Q: What does DFT-PBEsol give for Na2MnF6 [P-31m] (spins alternating (11-20) planes)?
A: The calculated band gap is 2.36 eV.

Q: What does r²SCAN+D3(BJ) give for monoclinic scandium oxychloride (ScOCl) [C2/m]?
A: The mean electron mass is 3.72 m_e.

Task: estimate the DFT-HSE06 result for Fe5Sn [P4/mmm].
Answer: net moment 2.47 μB/atom

Q: What does r²SCAN+SOC give for tetragonal TaMo6 [I4/mmm] (remark: doubtful: it includes the strain energy of another functional's geometry)?
A: The energy of formation is -0.08 eV/atom.

Task: estimate the DFT-r2SCAN result for triclinic Ti2VTe4 [P-1] (+2.4% biaxial strain in the (001) plane, other dimensions held).
Answer: net moment 0.29 μB/atom

Q: What does DFT-PBEsol give for trigonal In2Al4As3P3 [P3m1]?
A: The lowest optical phonon at the zone centre (negative if imaginary) is 35.28 cm⁻¹.

Task: estimate the GAM result for tetragonal VRu4Ge3 [I4/mmm].
Answer: volume 13.5 Å³/atom

Q: What does DFT-r2SCAN give for Sc2InS [R3m] (+1.12% shear strain between [0001] and [1-100])?
A: The mean distance to the nearest neighbour is 2.675 Å, the shortest distance from In to its first shell of neighbours is 3.099 Å and the longest distance from In to its first shell of neighbours is 3.138 Å.

Q: What does DFT (LDA) give for orthorhombic Cs2MgSi [Cmcm] (remark: doubtful: the gap is so narrow that the bands may be inverted)?
A: The mean electron mass is 0.33 m_e.

Q: What does DFT-PBEsol give for NdScSb [I4/mmm]?
A: The density of states within about 0.2 eV of the Fermi level is 2.453 states/eV per atom, the spin polarisation near the Fermi level is 78.79 % and the largest spin moment on one atom is 3.607 μB.

Task: estimate the MACE-MPA-0 (machine-learned potential) result for cubic Zr6SnPb [Pm-3].
Answer: shear modulus (Hill average) 41.30 GPa, Young's modulus (Hill average) 107.3 GPa, elastic constant C11 163.2 GPa, elastic constant C12 51.76 GPa, elastic constant C44 33.74 GPa and Poisson's ratio (Hill average) 0.299

Q: What does DFT-r2SCAN give for SrPtSbAs [Cm] (remark: doubtful: it includes the strain energy of another functional's geometry)?
A: The energy relative to the Amm2 order is -1.106 meV/atom.